Calculated properties

r2SCAN meta-GGA gives In5Te6 in C2/m (-4.5% biaxial strain in the (010) plane, other dimensions held) a density of states N(E) averaged over approximately E$_F$ ± 0.4 eV of 0.261 states/eV per atom, an E$_{strained}$ − E$_{unstrained}$ of 40.80 meV/atom and an average in-plane stress (σ$_{xx}$ + σ$_{yy}$)/2 (tensile > 0) of -5.342 GPa. optB88-vdW gives ScIn$_2$SiTe$_2$ in C2/c (P = 1 GPa) a density of states N(E) averaged over approximately E$_F$ ± 0.4 eV of 0.366 states/eV per atom. DFT (PBEsol) gives Co$_5$NiSe$_8$ in F$\bar{4}$3m a density of states N(E) averaged over approximately E$_F$ ± 0.4 eV of 0.619 states/eV per atom. vdW-DF predicts that FeIrO$_4$ in I4$_1$md has a density of states N(E) averaged over approximately E$_F$ ± 0.4 eV of 0.500 states/eV per atom and a largest on-site spin moment of 1.089 μ_B. rVV10 gives BiSb$_3$S$_3$ in R$\bar{3}$m a density of states N(E) averaged over approximately E$_F$ ± 0.4 eV of 0.118 states/eV per atom. N12 gives Fe3Ir2PdNi6 in Pmm2 (+2.4% biaxial strain in the (001) plane) a density of states N(E) averaged over approximately E$_F$ ± 0.4 eV of 1.159 states/eV per atom, a spin polarization near the Fermi level of -31.67 % and a largest on-site spin moment of 2.849 μ_B. r2SCAN meta-GGA gives Nb$_3$PdO$_8$ in Cm (lattice fixed to that of Nb$_3$NiO$_8$) a density of states N(E) averaged over approximately E$_F$ ± 0.4 eV of 0.299 states/eV per atom. optB88-vdW predicts that Ba$_2$Ir$_3$O$_8$ in C2/m (remark: doubtful: the average over energy may be far from the value at the Fermi level itself, and can even change the other way) has a density of states N(E) averaged over approximately E$_F$ ± 0.4 eV of 0.480 states/eV per atom. vdW-DF-cx gives AgIn$_8$Bi$_2$ in C2/m ((100) plane strained biaxially by -2.4%) a density of states N(E) averaged over approximately E$_F$ ± 0.4 eV of 0.453 states/eV per atom. SOGGA gives Tl2CoSnTe4 in I-42m a density of states N(E) averaged over approximately E$_F$ ± 0.4 eV of 0.431 states/eV per atom and a largest on-site spin moment of 2.085 μ_B. DFT (PBEsol) predicts that Fe$_2$Ni$_9$Pb in P4/mmm (lattice fixed to that of Fe$_2$Ni$_9$Ge) has a density of states N(E) averaged over approximately E$_F$ ± 0.4 eV of 0.782 states/eV per atom, a spin polarization near the Fermi level of -40.14 %, a shear modulus (VRH average) of 106.8 GPa, a Young's modulus (Voigt–Reuss–Hill average) of 283.3 GPa, a C$_{11}$ of 375.8 GPa and a C$_{12}$ of 229.4 GPa. r2SCAN+rVV10 gives Ni$_9$ZnSb$_2$ in I4/mmm (67% unlike-species pairs, I4/mmm ordering) a density of states N(E) averaged over approximately E$_F$ ± 0.4 eV of 0.822 states/eV per atom. rev-vdW-DF2 gives Al2B4N5P in P3m1 a density of states N(E) averaged over approximately E$_F$ ± 0.4 eV of 0.161 states/eV per atom. AM05 gives Au$_8$Cd$_3$ in C2/m a density of states N(E) averaged over approximately E$_F$ ± 0.4 eV of 0.279 states/eV per atom. PBEsol+SOC predicts that AgP2VS6 in P2/c has a density of states N(E) averaged over approximately E$_F$ ± 0.4 eV of 0.289 states/eV per atom, a largest on-site spin moment of 1.725 μ_B and a largest magnitude of the atomic orbital moment μ$_L$ of 0.024 μ_B. DFT (PBEsol) gives UOsGa$_5$ in P4/mmm ((100) plane strained biaxially by +2%) a density of states N(E) averaged over approximately E$_F$ ± 0.4 eV of 0.831 states/eV per atom, a largest on-site spin moment of 1.700 μ_B, an E$_{strained}$ − E$_{unstrained}$ of 10.87 meV/atom and an average in-plane stress (σ$_{xx}$ + σ$_{yy}$)/2 (tensile > 0) of 4.699 GPa. DFT (PBEsol) predicts that TaNb$_2$Mo$_8$ in C2/m (+2% (001) biaxial strain, out-of-plane dimension fixed) has a density of states N(E) averaged over approximately E$_F$ ± 0.4 eV of 0.545 states/eV per atom, an E$_{strained}$ − E$_{unstrained}$ of 21.24 meV/atom and an average in-plane stress (σ$_{xx}$ + σ$_{yy}$)/2 (tensile > 0) of 10.26 GPa. r2SCAN+SOC predicts that Ti6Nb3FeRu2 in Cmmm (-4.5% uniaxial strain along [100]) has a density of states N(E) averaged over approximately E$_F$ ± 0.4 eV of 0.774 states/eV per atom. HSE06 hybrid DFT predicts that Cu3IrIn8 in Pm-3m (at 4.5 GPa) (remark: doubtful) has a density of states N(E) averaged over approximately E$_F$ ± 0.4 eV of 0.351 states/eV per atom. TASK gives Ni$_5$Si in Cmmm (opposite spins on successive (100) layers) a density of states N(E) averaged over approximately E$_F$ ± 0.4 eV of 1.110 states/eV per atom and a largest on-site spin moment of 0.075 μ_B. TM predicts that FeNi9Zn2 in P4/mmm has a density of states N(E) averaged over approximately E$_F$ ± 0.4 eV of 0.862 states/eV per atom, a spin polarization near the Fermi level of -43.26 % and a largest on-site spin moment of 2.856 μ_B. r2SCAN meta-GGA gives SiSeS in P4/mbm a density of states N(E) averaged over approximately E$_F$ ± 0.4 eV of 0.164 states/eV per atom. DFT (PBEsol) gives W$_3$Ti$_2$Si$_2$C$_7$ in R3m (+1% axial strain in the [0001] direction) a density of states N(E) averaged over approximately E$_F$ ± 0.4 eV of 0.406 states/eV per atom, an E$_{strained}$ − E$_{unstrained}$ of 1.079 meV/atom and a uniaxial stress (tension positive) of 2.588 GPa. DFT (PBEsol) gives Ni6MnTiSc4 in P-3m1, #164 a density of states N(E) averaged over approximately E$_F$ ± 0.4 eV of 0.885 states/eV per atom, a spin polarization near the Fermi level of -8.30 % and a largest on-site spin moment of 2.619 μ_B.